Simulation summary

NaAlS₂ [R3̄m]
functional: mBJ
calculated difference between the lowest direct gap and the fundamental band gap in mBJ: 0.48 eV

TaRhSn [F-43m]
functional: mBJ
calculated difference between the lowest direct gap and the fundamental band gap in mBJ: 0.37 eV

CsLaCd2Te4 [P3m1]
functional: mBJ
calculated difference between the lowest direct gap and the fundamental band gap in mBJ: 0.00 eV

BeHBO₃ [P2₁]
functional: mBJ
calculated difference between the lowest direct gap and the fundamental band gap in mBJ: 0.11 eV

Hg2SnF6 [P-1]
functional: mBJ
calculated difference between the lowest direct gap and the fundamental band gap in mBJ: 0.36 eV

Ra2Sn [Pnma]
functional: mBJ
calculated difference between the lowest direct gap and the fundamental band gap in mBJ: 0.00 eV

CsScCl₃ [P6₃/mmc]
functional: mBJ
calculated difference between the lowest direct gap and the fundamental band gap in mBJ: 0.00 eV

NaBaBi [P6̄2m]
functional: mBJ
calculated difference between the lowest direct gap and the fundamental band gap in mBJ: 0.00 eV

2H-WTe₂ [P6₃/mmc]
functional: mBJ
calculated difference between the lowest direct gap and the fundamental band gap in mBJ: 0.00 eV